{"formula": "Ge₃Si", "sg": "Pmm2", "case": "under -3% of biaxial strain in the (100) plane ({110} on the underlying cubic axes)", "xc": "DFT-PBEsol", "calculated highest occupied to lowest unoccupied eigenvalue gap [eV]": 0.000}
{"formula": "CrMo₃C₂N₂ (112̄0) surface", "sg": "P6̄m2", "case": "4.2 Å film", "xc": "DFT-r2SCAN", "remark": "doubtful: it includes the strain energy of another functional's geometry", "surface energy [J/m^2]": 2.9}
{"formula": "tungsten molybdenum oxide (WMoO₆)", "sg": "Pmn2₁", "case": "two-dimensional (2D) nanosheet, 1 layer", "xc": "r²SCAN0", "calculated bandgap [eV]": 3.3}
{"formula": "chalcopyrite CaGeN₂", "experimental value": "a = 5.426, c = 7.154 Å (chalcopyrite)", "xc": "DFT-PBEsol", "cell parameter a [Å]": 5.419, "lattice constant c [Å]": 7.100, "density [g/cm³]": 4.483, "mean nearest-neighbor separation [Å]": 2.004, "closest atom–atom distance [Å]": 1.871}
{"formula": "LaSbO4", "sg": "Cmc21", "xc": "DFT-r2SCAN", "electron effective mass [m0]": 0.56}
{"formula": "HfZrSi₂O₈", "sg": "I4̄m2", "case": "neutral silicon monovacancy (site 2 of 2), 36-atom cell", "xc": "DFT (LDA)", "total spin magnetic moment of the cell [μB]": 4, "highest spin magnetic moment among all atomic sites [μB]": 0.798}
{"formula": "CdHgSeTe", "sg": "P3m1", "xc": "DFT-PBEsol", "remark": "doubtful", "second-order elastic constant C44 [GPa]": 11.38, "Voigt-Reuss-Hill Poisson ratio ν_VRH": 0.369, "speed of sound (longitudinal, polycrystalline) [km s⁻¹]": 3.022, "shear sound speed (polycrystalline) [km s⁻¹]": 1.375, "Debye temperature derived from elastic moduli [K]": 146.1}
{"formula": "GeSiO₄ (001) surface", "sg": "P2₁/c", "case": "7.1 Å film", "xc": "MACE-MPA-0+D3(BJ) (machine-learned potential)", "surface energy [J/m^2]": 2.0}
{"formula": "In6C3Te2S", "sg": "Cm", "xc": "DFT-PBE", "average distance from Te to its 4 nearest neighbors [Å]": 2.895, "average distance from S to its 4 nearest neighbors [Å]": 2.755}
{"formula": "Si₂CGe", "sg": "Pmn2₁", "case": "phosphorus at the carbon position, 25% P", "xc": "PBE+D3(BJ)", "electronic density of states near the Fermi level (within about 0.4 eV) [states/eV per atom]": 0.112}
{"formula": "In₂PSb (112̄0) surface", "sg": "R3̄m", "case": "7.9 Å film", "xc": "PBEsol+SOC", "calculated bandgap [eV]": 0.0}
{"formula": "Al₂CTe (112̄0) surface", "sg": "R3m", "case": "12.7 Å film", "xc": "PBE+D3(BJ)", "calculated bandgap [eV]": 0.4}